First-principles data

Crystal, Case, Method, Product-state bond length of the newly formed Si–Si bond [Å], Interatomic distance of the newly created Br-Si bond in the reaction product [Å]
otherwise H-covered Si(001)-2×1, "reaction SiH2Br2(g) → SiH2Br* + Br* (dissociative adsorption) at neighbouring atoms of two dimers in one row (bare Si and bare Si), 2.36 nm² cell", r²SCAN+rVV10, 2.35, 2.25